* elementary step MoOF4* → MoOF3* + F* on Zn-covered Mo(110) with 14.3 preadsorbed Zn atoms per nm², surface cell area 1.12 nm²: rev-vdW-DF2 (remark: this method missed its lab check on clean surfaces' barriers; DFT didn't follow the whole path; it binds differently on the clean surface) ΔETS relative to the clean surface (gas-phase reference for both) 2.91 eV
* aminated monoclinic HfO2(001), with 3.8 bridging NH2 and 3.8 bridging OH per nm², band of the bend of OH bonded to two Hf (the higher in wavenumber of 2 such; 3 modes per cell) at the reacting site before the step N-H* + MoO2Cl2 → N-MoO2Cl* + HCl, 1.1 nm² cell: rev-vdW-DF2 (remark: such values missed their lab check in r2SCAN+rVV10) harmonic vibrational frequency (intensity-weighted average) 1198 cm⁻¹
* the (11-21)[1-100] symmetric tilt grain boundary in hcp Ti, pulled along its normal at 0 K with the lateral lattice held, 36-site bicrystal 5.1 Å across at its narrowest with boundaries 13 Å apart, 450 eV cutoff, strain counted from the clean bicrystal's length, tension positive: r2SCAN (remark: a lower structure of the boundary may exist; the cell's two boundaries interact) normal stress σ at a strain of 30% 17.9 GPa, normal stress σ at a strain of 33% 18.4 GPa
* NiCl2 (10-14) with one NiCl2 unit added, reaction Ni* + 2 Cl* + 2 PEt3(g) → NiCl2(PEt3)2(g) at the added Ni atom (originally bonded to 4 Cl), 1.44 nm² surface cell: RPBE//r2SCAN+rVV10 (remark: not checked against measurements; another spin state is close in energy; its electronic state is in doubt) overall reaction energy per atom removed -2.09 eV
* pristine α-Al2O3(0001), surface Al atom (bonded to 3 O, and to F of the adsorbate; 0.5 Å above the adsorbate-free surface's top heavy atom) beside the adsorbed product of the step WF5* → WF4* + F* (earlier: WF6 dissociates at its bond to F), surface coverage 0.73 nm⁻²: r2SCAN ΔSCF on r2SCAN+rVV10 geometries (remark: its lab check passed, but had no case like this; its calibration, in a metal, may not carry over; the product may have lower forms) BE(Al 2p3/2) relative to E_vac of the surface prior to adsorption (single-line experimental calibration) 77.64 eV
* orthorhombic intermetallic Al2Ti [Cmmm], defect formed when C substituted on the Al site rearranges, originally at the Al site of Wyckoff position 2b, cell chosen so that a < b: PBEsol + defect scattering theory (remark: not checked against measurements; a host atom left its site as it relaxed) direction-averaged residual resistivity per atomic percent in the dilute limit 69.9 μΩ cm per at.%
* clean platinum (111) surface, reaction N2H4 → NH2* + NH2* (dissociative adsorption), 1.07 nm² surface cell: RPBE//r2SCAN+rVV10 (remark: not checked against measurements; a structure isn't fully relaxed; its electronic state is in doubt) reaction energy from separated reactants to product -0.24 eV
* pristine rhodium (111) substrate, F atom (bonded to C; F-C 1.38 Å; one of 2 alike) of intact adsorbed hexafluorobutadiene, surface coverage 1.01 nm⁻²: r2SCAN ΔSCF on r2SCAN+rVV10 geometries (remark: not checked against measurements) ΔEB(F 1s) + Φ(adsorbate-free surface), relative to gaseous C4F6 F bonded to C at 1.35 Å -3.96 eV, initial-state part of the F 1s shift (relative to F bonded to C in gaseous C4F6, F-C 1.35 Å, after adding the adsorbate-free surface's work function) -0.98 eV, final-state (screening) part of the F 1s shift (relative to F bonded to C in gaseous C4F6, F-C 1.35 Å, after adding the adsorbate-free surface's work function) -2.98 eV
* a-In-Zn-O (cation ratio In:Zn = 2:1), In atom (bonded to 5 O at 2.08 to 2.29 Å), quenched, defect-free, sample ID 7: r2SCAN (remark: such values missed their lab check, which had only other elements; a learned potential made the glass) nuclear quadrupole interaction constant C_Q(¹¹⁵In) -137 MHz, asymmetry parameter η of the electric field gradient tensor 0.59
* Ni3Si [Pm-3m], Al migration by the vacancy mechanism, on Ni's site, paired with a vacancy of Ni: RPBE on r2SCAN geometries (remark: the same calculation in r2SCAN missed its lab check; an upper bound) Ea for diffusion at constant cv 0.78 eV
* gas-phase protolysis Ru(C2H5)Cp(CO)2 + CH3SH → Ru(CH3S)Cp(CO)2 + C2H6: PW6B95-D3(BJ)//ωB97X-D3(BJ) (remark: the same calculation in ωB97M-V missed its lab check on activation energies) ΔH‡(298 K) relative to separated reactants on the singlet surface 180.4 kJ/mol
* m-zirconia, Ti_Zr–N_O, charge 0, spin 1/2, on the O site with 3 Zr at a mean 2.09 Å, about C1 symmetry, nucleus: O with 3 Zr at 2.14 to 2.23 Å and 1 Ti at 2.35 Å, 2.91 Å from the atom with the most spin: PBEsol on HSE06 geometries (remark: this charge is never the stable one) isotropic part of the ¹⁷O hyperfine tensor -6.62 MHz, anisotropic ¹⁷O hyperfine coupling constant b (A∥ = a + 2b) -3.53 MHz, CQ(¹⁷O) -1.37 MHz, net spin within the atom's Voronoi cell 0.023 electrons